DFT results

[HSE06-D3(BJ)//r2SCAN+rVV10 with a ωB97M-V cluster correction] α-cristobalite SiO2(101) with a single-silanol density of 4.9 nm⁻², reaction O-SiH3* + glycol → O-SiH2(OCH2CH2OH)* + H2 (co-reactant's ligand exchange; following O-H* + SiH3(NiPr2) → O-SiH3* + HNiPr2; the grafted Si is bonded to one O of the surface), in-plane supercell area of 1.63 nm² (remark: not checked against measurements): E_ads before reaction (negative = bound) = -0.99 eV, energy of reaction ΔEr (reactants and products both separated) = -1.46 eV, relative energy of the adsorbed product state before desorption (separated reactants = 0) = -1.51 eV, desorption energy of the gas-phase product = 0.05 eV
[r2SCAN+rVV10] Si(100)-(2×1) with H-Si-Si-H surface dimers, reaction Si-H* + Ni(acac)2 → Si-Ni(acac)* + Hacac (ligand exchange on a hydrogen-ended surface), A = 1.18 nm² per surface cell (remark: not checked against measurements): reactant adsorption energy (negative if bound) = -0.67 eV, E_rxn (separated products vs. separated reactants) = 0.75 eV, energy change from separated reactants to products still adsorbed on the surface = 0.00 eV, desorption energy of the gaseous product = 0.74 eV
[rev-vdW-DF2//r2SCAN+rVV10] β-Si3N4(0001) with 6.0 F and 6.0 NH per nm², etch step (*N)SiF3 + H(g) → *N• + SiHF3(g) (H• breaking the last Si-N back bond, from the Si side; once the site has reacted with 2 HF), 1.50 nm² cell (remark: not checked against measurements): E_ads of the reactant (negative if bound) = -0.07 eV, energy of reaction for infinitely separated reactants and products = 0.43 eV, relative energy of the adsorbed product state (separated reactants = 0) = 0.07 eV, desorption energy of the gas-phase product = 0.36 eV
[rev-vdW-DF2//r2SCAN+rVV10] amorphous HfF4, ligand transfer F* + Al(C2H5)3 → C2H5* + AlF(C2H5)2, which hands C2H5 to a top Hf atom (originally bonded to 6 F), 1.39 nm² cell (remark: not checked against measurements; one site of one small amorphous model): reactant adsorption energy before reaction (negative means binding) = -1.17 eV, reaction energy at infinite separation of both reactants and products = 0.17 eV, reaction energy with products still adsorbed, relative to the separated reactants = -1.53 eV, product desorption energy = 1.71 eV
[r2SCAN+rVV10] otherwise Cl-terminated Ge(001)-(2×1), reaction SnCl2(g) → SnCl2* (addition to dangling bonds; the Sn atom bridges the two sites) at the two atoms of one dimer (bare Ge and bare Ge), A = 2.56 nm² per surface cell (remark: not checked against measurements; one of the step's bonds has already formed): reactant adsorption energy (negative if bound) = -0.91 eV
[RPBE//r2SCAN+rVV10] Si0.5Ge0.5(100)-(2×1), with one F on each dimer atom, etch step (*Ge)(*Si)GeF2 + HF(g) → (*Si)GeF3 + *GeH (HF breaking the Ge-Ge back bond; once the site has reacted with 1 F2), at the Ge that starts bonded to F at 1.72, F at 1.78, Si at 2.40 and Ge at 2.43 Å, whose 2.43 Å bond breaks, 1.22 nm² cell (remark: not checked against measurements; one random arrangement of the alloy): E_ads of the reactant (negative if bound) = -0.09 eV, E(product) − E(separated reactants) = 0.51 eV